First-principles data

Within transition-state theory on r2SCAN+rVV10, the reaction O-GaMe2* + N2O → O-GaMe(OMe)* + N2 (oxidant's insertion; following O-H* + GaMe3 → O-GaMe2* + CH4; the grafted Ga is bonded to one O and one OH of the surface) on α-cristobalite SiO2(101) at a hydroxyl coverage of 4.9 nm⁻² (one OH per silanol Si) (simulation cell of area 1.63 nm²) (remark: not checked against measurements) is found to have a log10(k/s⁻¹) from the adsorbed state at 300 °C of -4.8 and a log10(k/s⁻¹) from the adsorbed state at 400 °C of -2.2.
The reaction AsH2* + H* → AsH* + H2(g) (elimination from an adsorbed fragment; the group's H leaves with the other site's H) at two bonded surface atoms (Ge-AsH2 and Ge-H) on H-covered Ge(110) surface, apart from the reacting sites (surface supercell of 1.36 nm²) was studied in transition-state theory on rev-vdW-DF2//r2SCAN+rVV10 (remark: not checked against measurements), where its log10(k/s⁻¹) at 300 °C equals 1.5, its log10(k/s⁻¹) at 400 °C equals 3.4 and its log10(k/s⁻¹) at 500 °C equals 4.8.
The reaction Si-H* + GeBr4 → Si-GeBr3* + HBr (ligand exchange on a hydrogen-ended surface) on H-saturated Si(100)-2×1 (two H per dimer, one on each Si) (simulation cell of area 1.18 nm²) was studied in transition-state theory on HSE06-D3(BJ)//r2SCAN+rVV10 (remark: not checked against measurements), where its log10(k/s⁻¹) from the adsorbed state at 300 °C equals 0.6 and its log10(k/s⁻¹) from the adsorbed state at 400 °C equals 2.6.